Q: What does r²SCAN give for Ca3Co2H12 in P-3m1?
A: The minimum Co–H interatomic distance is 1.52 Å and the minimum Ca–H interatomic distance is 2.34 Å.

Task: estimate the r²SCAN+rVV10 result for C12H8CdN8S2 in #2.
Answer: minimum C–H interatomic distance 1.08 Å, minimum C–N interatomic distance 1.17 Å, dNN(C–C) 1.39 Å, minimum C–S interatomic distance 1.63 Å and minimum Cd–N interatomic distance 2.24 Å

Q: What does r²SCAN+U give for Rb3PuNb2O8 in #164?
A: The minimum Nb–O interatomic distance is 1.79 Å, the minimum Pu–O interatomic distance is 2.36 Å and the minimum Rb–O interatomic distance is 2.65 Å.

Q: What does r²SCAN give for Mg2Pd3Ga in #164?
A: The minimum Mg–Pd interatomic distance is 2.66 Å and the minimum Pd–Ga interatomic distance is 2.69 Å.

Task: estimate the r²SCAN result for RhPdAl2 in #123.
Answer: minimum Rh–Al interatomic distance 2.58 Å and minimum Pd–Al interatomic distance 2.65 Å

Task: estimate the r²SCAN+rVV10 result for Rb3PrSm2Te6 in #12.
Answer: minimum Sm–Te interatomic distance 3.16 Å, minimum Pr–Te interatomic distance 3.20 Å and minimum Rb–Te interatomic distance 3.60 Å

Task: estimate the r²SCAN+rVV10 result for C30H22Co2N4O10 in #2.
Answer: minimum H–O interatomic distance 0.97 Å, minimum H–C interatomic distance 1.08 Å, minimum C–O interatomic distance 1.24 Å, minimum N–C interatomic distance 1.33 Å, dNN(C–C) 1.38 Å and minimum N–Co interatomic distance 2.03 Å

Task: estimate the r²SCAN+rVV10 result for ordered Sn3AsTe1.5Se0.5 in #12.
Answer: minimum Sn–As interatomic distance 2.89 Å, minimum Sn–Se interatomic distance 2.96 Å and minimum Sn–Te interatomic distance 3.06 Å

Q: What does r²SCAN+U give for CuNi2F6 in #136?
A: The minimum Cu–F interatomic distance is 1.93 Å and the minimum Ni–F interatomic distance is 1.96 Å.

Q: What does r²SCAN give for YFeCo in #74?
A: The minimum Fe–Co interatomic distance is 2.56 Å and the minimum Y–Co interatomic distance is 2.92 Å.

Q: What does r²SCAN+rVV10 give for ordered Na0.5Li0.5TlI2 in #10?
A: The minimum Li–I interatomic distance is 3.08 Å, the minimum Na–I interatomic distance is 3.17 Å and the minimum Tl–I interatomic distance is 3.43 Å.

Task: estimate the r²SCAN result for Hf2Ti3In2 in #12.
Answer: dNN(Ti–Ti) 2.82 Å, minimum Hf–Ti interatomic distance 2.95 Å and minimum Ti–In interatomic distance 2.95 Å

Q: What does r²SCAN+rVV10 give for CsCe2CuS4 in #63?
A: The minimum Cu–S interatomic distance is 2.33 Å, the minimum Ce–S interatomic distance is 2.78 Å and the minimum Cs–S interatomic distance is 3.41 Å.

Q: What does r²SCAN+rVV10 give for C6H5BrN2 in #14?
A: The minimum H–N interatomic distance is 1.05 Å, the minimum C–H interatomic distance is 1.08 Å, the minimum C–N interatomic distance is 1.16 Å, the dNN(C–C) is 1.38 Å and the minimum H–Br interatomic distance is 2.14 Å.

Task: estimate the r²SCAN result for ZrPt2Zn in #225.
Answer: minimum Pt–Zn interatomic distance 2.78 Å and minimum Zr–Pt interatomic distance 2.78 Å

Q: What does r²SCAN give for LaY2Mg6 in #191?
A: The dNN(Mg–Mg) is 2.95 Å, the dNN(La–La) is 3.38 Å and the dNN(Y–Y) is 3.38 Å.